{"formula": "amorphous In-Zn oxide (In:Zn = 2:1)", "case": "In atom (bonded to 6 O; 3.85 Å from the defect) at interstitial H (charge -1; as a hydroxyl; nearest metals In at 2.2 Å, In at 2.5 Å, Zn at 2.5 Å, In at 2.9 Å and Zn at 3.2 Å)", "xc": "DFT (r2SCAN)", "remark": "such values missed their lab check, which had only other elements; a learned potential made the glass; it may ionize in a larger cell; metals trap two of the electrons, and in HSE06 such forms are almost never as stable as charge +1", "¹¹⁵In NQCC (C_Q) [MHz]": 44, "quadrupole asymmetry parameter η": 0.48}
{"formula": "amorphous In-Ga-O with In:Ga = 2:1", "case": "In atom (bonded to 5 O; 3.55 Å from the defect) at an O vacancy holding one H (charge -1; as H on metal; the missing O was bonded to 2 In and 1 Ga; nearest metals Ga at 1.9 Å, In at 2.2 Å, In at 2.3 Å, In at 3.0 Å and In at 3.6 Å)", "xc": "HSE06 on r²SCAN geometries", "remark": "such values missed their lab check, which had only other elements; a learned potential made the glass; it may ionize in a larger cell; metals trap two of the electrons, and in HSE06 such forms are almost never as stable as charge +1; includes a lasting rearrangement of the glass", "¹¹⁵In NQCC (C_Q) [MHz]": 259}